DFT results

crystal; space group; case; theory; remark; result
Tl2O2ClBr; Pmm2; 2D sheet, layer count 1; rVV10; -; E_f -0.7 eV per atom
Ta2Cr2O11; R-3m; -; rVV10; without LO-TO splitting; highest-frequency Γ mode without LO–TO splitting 1034 cm^-1